Calculated properties

NaEuTiNbO6F in No. 74 / r2SCAN / m_e*: 6.60 m0
ZnCrF5 in P21/c / r²SCAN+U / m_e*: 2.40 m0